Simulation summary

Calculations on the jump of one host Si atom into a neighboring Si vacancy in Ti5Si3 (space group P63/mcm) (hop length 3.97 Å, hop vector (0.39, 0.61, 0) in units of the lattice vectors a, b, c) with PBEsol (remark: not checked against measurements; not relaxed in its magnetic state; another atom leaves its site on the way) yield a migration barrier of 5.23 eV.